compound  symmetry  system  method  remark  result  lab value
B3 AlP  -  -  HSE03  -  theoretical lowest direct bandgap 3.782 eV  smallest direct gap = 3.62 eV
tetragonal MgGeSn2N4  I-4  -  PET-MAD-S 1.6 (machine-learned potential)  -  minimum optical phonon frequency ω_min at the Γ point (imaginary modes negative) 66.97 cm^-1  -
Hg4Te3Se  P-43m  +1.6% uniaxial strain along [110]  PET-OMAD-S (machine-learned potential)  -  energy relative to the unstrained structure 0.638 meV atom⁻¹; σ (uniaxial, tension positive) 0.449 GPa  -
GeO  -  two-dimensional crystal  PW91  -  ionization potential (IP) 5.49 eV  -
rhombohedral Sn3Ge3N8  R-3m  -  PET-OMAD-S (machine-learned potential)  -  minimum optical phonon frequency ω_min at the Γ point (imaginary modes negative) 96.86 cm^-1  -
orthorhombic Fe3CoB4  Imm2  -0.5% strain applied along the [100] axis  PBE  -  magnetization M 0.54 μ_B/atom  -
rhombohedral Ba2HgB2O6  R-3m  -  PBE  -  volume per atom 14.6 Å3/atom  -
orthorhombic AgInClBr  Amm2  -  optB88-vdW  -  ΔHf -0.74 eV per atom  -
monoclinic GeO2  C2/c  -  r2SCAN  -  ⟨dNN⟩ (Ge site, 4-fold coordination) 1.742 Å  -
CaCdCl4  -  sheet  HSE06  -  ionization potential (IP) 9.01 eV  -
monoclinic Ta3VO10  Pm  (001) biaxial strain, ε = +1%  SevenNet-0 (machine-learned potential)  -  energy relative to the unstrained structure 3.202 meV atom⁻¹; average in-plane normal stress (+ tensile, − compressive) 2.562 GPa  -
rhombohedral perovskite LaGaO3  -  (0001) biaxial strain, ε = +2.4%  PET-OMAD-S+D3(BJ) (machine-learned potential)  without LO-TO splitting  highest-frequency Γ mode without LO–TO splitting 633 cm^-1  -